DFT results

form 2 of the Σ5(100) twist GB in Cu with one tight lattice site vacant in a cell enlarged 3-fold
functional: r²SCAN
per-defect segregation energy: -0.22 eV
grain-boundary energy γGB: 1.19 J m-2
grain boundary excess volume: 0.500 Å